DFT results

compound; case; theory; remark; Si-Si bond distance [Å]; smallest bond length d(Si–Ge) [Å]; maximum bond distance r_max(Si–Ge) [Å]; d(Si–In_ads) [Å]
pristine Si0.5Ge0.5(100) with buckled dimers in a p(2×2) arrangement; "surface Si atom (bonded to Si and 2 Ge, and to In of the adsorbate; 0.4 Å below the adsorbate-free surface's top heavy atom) beside reacted InMe3 (split into CH3In (on Ge and Si), CH3 (on Ge) and CH3 (on Si)), coverage 0.82 × 10¹⁴ cm⁻²"; r2SCAN+rVV10; "one random arrangement of the alloy; other products may be lower"; 2.38; 2.44; 2.46; 2.63